First-principles data

monoclinic Y₆CN₂(101̄) (space group No. 12)
functional: DFT (r2SCAN)
work function: 3.27 eV

monoclinic lead zinc niobate (space group No. 8), gap: HSE06, wavelength: 589, thickness: 500
functional: r2SCAN with independent particles and HSE06's gap, at long wavelengths
long-wave refractive index by independent particles: 2.365
long-wave birefringence by independent particles: 0.081
observed: Pb3ZnNb2O9 (perovskite): refractive index 2.5 (single crystal, at 632.8 nm, in the basal plane, 293 K); Pb3ZnNb2O9 (rhombohedral, R3m): size of the birefringence 0.013 (single crystal, 298 K, optically positive, no applied field)

tetragonal BaTi₂As₂O (space group No. 123)
functional: DFT (r2SCAN)
largest atomic moment: 0.44 μB
magnetisation: 0.00 T
size of the spin polarisation at Fermi level: 0.00 %
lead of parallel spins over the best other order: -25 meV per magnetic atom

monoclinic tantala (space group No. 5)
functional: r2SCANh
magnetic moment: 0.00 μB per atom

rhombohedral SrSn₃Te₄ (space group No. 166)
functional: hybrid DFT (HSE06)
calculated band gap: 0.77 eV

orthorhombic TiIrSi (space group No. 62)
functional: DFT (r2SCAN)
density: 10.27 g/cm³
energy above competing phases: -134 meV/atom
cohesive energy: 6.56 eV/atom
states at Fermi level: 0.75 per eV per atom

Ag2SnSeS2 (space group Cmc21)
functional: DFT (r2SCAN)
electron-phonon coupling λ with 0.1 holes per atom in r2SCAN: 0.34
logarithmic mean energy of the phonons that couple with 0.1 holes per atom in r2SCAN: 7.4 meV
superconducting temperature by anisotropic theory with 0.1 holes per atom in r2SCAN: 0.1 K
superconducting temperature with 0.1 holes per atom in r2SCAN: 0.1 K

hexagonal calcium monophosphide (space group No. 189)
functional: DFT (r2SCAN)
shear modulus: 36 GPa
Young's modulus: 90 GPa

tetragonal magnesium diboride (space group No. 141)
functional: r2SCAN+rVV10
plasma frequency along a: 8.04 eV
plasma frequency along b: 8.04 eV
plasma frequency along c: 3.71 eV
highest plasma frequency of any direction: 8.04 eV

chalcopyrite CdGeAs2 (space group I-42d)
functional: Boltzmann equation in r2SCAN+rVV10
share of the lattice thermal conductivity that is tunnelling between modes at 300 K by the Boltzmann equation in r2SCAN: 1.72 %
ratio of the best direction's lattice thermal conductivity to the worst's at 300 K by the Boltzmann equation in r2SCAN: 1.01
lattice thermal conductivity in its worst direction at 300 K by the Boltzmann equation in r2SCAN: 6.99 W/(m K)
mean width of the phonons, as a share of their frequency, at 300 K by the Boltzmann equation in r2SCAN: 1.33 %
mean lattice thermal conductivity in r2SCAN with dispersion forces at 300 K: 7.02 W/(m K)
observed: thermal conductivity 4.8 W/(m K) (chalcopyrite, 300 K)

monoclinic AuTl₃Bi (space group No. 12)
functional: Meep, on r2SCAN
contrast of the mask's dense lines: 93.9 %
mask's difference in best focus between two pitches: 17.0 nm

hexagonal LiBaSb (space group No. 194)
functional: evGW0
calculated band gap: 1.72 eV

Ba3WO6 (space group Fm-3m)
functional: r2SCANh
volume: 17.2 Å³ per atom

orthorhombic Ti₂AlB₂ (space group No. 65)
functional: DFT (r2SCAN)
product of λ and the phonons' mean square energy in r2SCAN, with any correction for spin-orbit coupling: 410 meV²
logarithmic mean energy of the phonons that couple in r2SCAN, with any correction for spin-orbit coupling: 33.8 meV
depairing current density without defects: 0.00 MA/cm²

MgInGaTe4 (space group I-4), temperature: 300, mass of: Mg, mass: 114.8
functional: Boltzmann equation in r2SCAN, with Mg's mass set to 114.8
mean lattice thermal conductivity at 300 K by the Boltzmann equation in r2SCAN, with one element's mass changed: 3.19 W/(m K)
lattice thermal conductivity in its best direction at 300 K by the Boltzmann equation in r2SCAN, with one element's mass changed: 3.33 W/(m K)
lattice thermal conductivity in its worst direction at 300 K by the Boltzmann equation in r2SCAN, with one element's mass changed: 3.12 W/(m K)
ratio of the best direction's lattice thermal conductivity to the worst's at 300 K by the Boltzmann equation in r2SCAN, with one element's mass changed: 1.07
mean lattice thermal conductivity with one isotope of each element at 300 K by the Boltzmann equation in r2SCAN, with one element's mass changed: 3.25 W/(m K)
mean width of the phonons, as a share of their frequency, at 300 K by the Boltzmann equation in r2SCAN, with one element's mass changed: 1.00 %

triclinic calcium metagermanate (space group No. 2)
functional: DFT (r2SCAN)
static dielectric constant: 10.3
observed: CaGeO3 (phase not stated): static permittivity 8.9 (ceramic, at 10 GHz)

orthorhombic HoPt (space group No. 62)
functional: DFT (r2SCAN)
product of λ and the phonons' mean square energy in r2SCAN: 34 meV²
logarithmic mean energy of the phonons that couple in r2SCAN: 9.4 meV
depairing current density without defects: 0.00 MA/cm²

Ti3ZnO (space group Cmcm)
functional: phonons alone in r2SCAN, at 300 K
mean free path of electrons at 300 K in r2SCAN, with any correction for spin-orbit coupling: 3.2 nm
phonon-limited resistivity at 300 K in r2SCAN, with any correction for spin-orbit coupling: 44.82 μΩ cm

rhombohedral Ti₅Sn₂C₃ (space group No. 166)
functional: DFT (r2SCAN)
shear modulus: 114 GPa
Young's modulus: 277 GPa

SrCa3O4 (space group Cmmm)
functional: DFT (PBEsol)
magnetic moment: 0.00 μB per atom

trigonal MnPtAsO₆ (space group No. 163)
functional: DFT (r2SCAN)
largest atomic moment: 3.39 μB
magnetisation: 0.51 T
lead of parallel spins over the best other order: 8 meV per magnetic atom

tetragonal Sr₃Ta₂O₇ (space group No. 139)
functional: DFT (r2SCAN)
least plasma energy over polarisations: 0.95 eV
ratio of the second-greatest to the greatest of the three principal plasma energies: 1
share of sunlight that a flat surface absorbs: 46 %
transmittance of daylight through a film 10 nm thick: 94 %
plasmonic quality −ε1/ε2 at 633 nm: 1.83
reflectance at 633 nm: 66 %

fingerite (Cu₁₁V₆O₂₆), (010) facet
functional: r2SCAN+U
remark: may be polar
surface energy: 0.82 J/m²

Sc2Ti2N3 (space group R-3m), spin-orbit: if heavy
functional: DFT (r2SCAN)
logarithmic mean energy of the phonons that couple in r2SCAN, with any correction for spin-orbit coupling: 34.1 meV
London penetration depth without defects in r2SCAN, with any correction for spin-orbit coupling: 85 nm
coherence length without defects in r2SCAN, with any correction for spin-orbit coupling: 1549 nm
product of λ and the phonons' mean square energy in r2SCAN, with any correction for spin-orbit coupling: 578 meV²